β-Ti4Bi2O11, point defect Ti_i^{×}, 34-atom cell
functional: PBE
remark: doubtful: the moment doesn't fit the electron count, so bands are partly filled on this k-mesh
total magnetic moment per cell: 1.455 μB
maximum site-projected spin moment: 0.268 μB

rhombohedral CrPI in R3m, no. 160, 2D sheet, 1 layer
functional: rev-vdW-DF2
magnetic moment: 0.67 Bohr magnetons per atom

monoclinic NaOH, point defect Vac_H^{×}, 24-atom cell
functional: PBEsol
average outward relaxation of the first-neighbor shell around the defect: -0.199 Å
largest host-atom relaxation distance: 0.430 Å

(110) tetragonal FeMnVTi surface in P4mm, no. 99, 6.1 Å film
functional: PBEsol
remark: doubtful
density of states within about 0.2 eV of the Fermi energy: 1.297 states/eV per atom

monoclinic WMoS4 in Cm, no. 8, 2D sheet, 1 layer
functional: PBE+D3(BJ)
remark: doubtful
electron effective mass: 0.44 m_e

(110) cubic NiNbSi surface in F-43m, no. 216, 6.0 Å film
functional: PET-OMat-S (machine-learned potential)
specific surface energy: 1.87 J m⁻²

alpha-cristobalite GeO2 in P41212, (001) surface, 10.8 Å film
functional: LDA
CBM depth below vacuum: 6.14 eV

(100) orthorhombic Al3In2P5 surface in Imm2, no. 44, 6.0 Å film
functional: HSE06@PBE
VBM depth below vacuum: 5.87 eV

TaNbAsP in Imm2, (100) surface, 6.7 Å film
functional: r²SCAN
work function: 4.75 eV

monoclinic Ni3PdSi4 in Pm, no. 6, point defect Zn_Ni (site 3 of 3), 8.33% Zn
functional: vdW-DF-cx
density of states within about 0.4 eV of the Fermi energy: 0.306 states/eV per atom

(110) zincblende CdTe surface in F-43m, no. 216, 14.0 Å film
functional: PBE0@PBE
calculated Eg^dir: 2.469 eV
observed: bulk CdTe (F-43m): band gap 1.4 eV (298 K, direct)

(11-20) rhombohedral InZnScO4 surface in R3m, no. 160, 6.9 Å film
functional: PBE
VBM depth below vacuum: 5.47 eV

hexagonal Mo3WN4 in P-6m2, no. 187, point defect N_i^{×}, 32-atom cell
functional: r²SCAN
largest host-atom relaxation distance: 0.490 Å

(010) orthorhombic MoWGeSi3 surface in Amm2, no. 38, 4.6 Å film
functional: r2SCAN+rVV10
remark: doubtful: it includes the strain energy of another functional's geometry
specific surface energy: 2.37 J m⁻²

cubic In4SbAs3 in P-43m, no. 215
functional: PET-MAD-S 1.6 (machine-learned potential)
ω_max(Γ) of the simulation cell: 202.1 1/cm
ΔH_mix relative to InAs (F-43m) and InSb (F-43m): 19.90 meV atom⁻¹

rhombohedral Al2In3As5 in R3m, no. 160, point defect Hg_In (site 2 of 3), 1 in 12
functional: PBEsol
ΔE_sub: 0.99 eV

orthorhombic SiGeC14 in Imm2, no. 44
functional: PBE
electron effective mass: 0.64 m_e

tetragonal AuBr in P4_2/ncm, no. 138, 2D sheet, 1 layer
functional: LDA
VBM depth below vacuum: 5.53 eV

4H-SiC in P6_3mc, no. 186, point defect Sb_Si (site 1 of 2), 1 in 16
functional: r²SCAN
remark: doubtful
ΔE_sub: 5.22 eV

RbKCl2 in P4/mmm, Ba substituting for K, 1 in 8
functional: AM05
ΔE_sub: 1.08 eV

(11-20) rhombohedral Zn4CdS5 surface in R3m, no. 160, 7.7 Å film
functional: PBE
VBM depth below vacuum: 6.01 eV

2H epsilon-GaSe, 2D sheet, 4 layers
functional: PBE+D3(BJ)
CBM depth below vacuum: 4.08 eV
observed: GaSe (phase not stated): electron affinity 3.35 eV

defect chalcopyrite Ga2ZnTe4
functional: SevenNet-l3i5 (machine-learned potential)
ΔEf: -0.40 eV per atom

marcasite FeTe2 in Pnnm, (010) surface, 15.4 Å film
functional: rSCAN
remark: doubtful
density of states within about 0.2 eV of the Fermi energy: 0.365 states/eV per atom

CdHg2Zn2Te5 in Imm2
functional: PBE
mean atomic volume: 33.6 Å³/atom

GeSi2C2Sn in I-4m2
functional: PBEsol
K0: 126 GPa

orthorhombic Zn3Cd2Mg3Se8 in Cmm2, no. 35, point defect Mg_Cd^{×} (site 1 of 2), 32-atom cell
functional: PBEsol
average outward relaxation of the first-neighbor shell around the defect: -0.056 Å
largest host-atom relaxation distance: 0.067 Å

monoclinic AlGa2Sb3 in Pm, no. 6, point defect Vac_Al^{×} (site 2 of 2), 24-atom cell, from the pure elements
functional: PBEsol
remark: doubtful
formation energy: 1.98 eV

(100) orthorhombic Ni2CoSi6 surface in Immm, no. 71, 3.8 Å film
functional: LDA
remark: doubtful
density of states within about 0.2 eV of the Fermi energy: 0.305 states/eV per atom

(100) tetragonal Ga2Zr3 surface in P4/mbm, no. 127, 10.9 Å film
functional: PBEsol
specific surface energy: 2.20 J m⁻²

(110) cubic SnFe3 surface in Fm-3m, no. 225, 8.4 Å film
functional: PBEsol
average nearest-neighbor distance: 2.480 Å
slab thickness between the outermost nuclei: 7.248 Å
minimum atomic pair distance r_min: 2.382 Å

tetragonal Co2SrGe2 in I4/mmm, no. 139
functional: PBEsol
mean atomic volume: 17.0 Å³/atom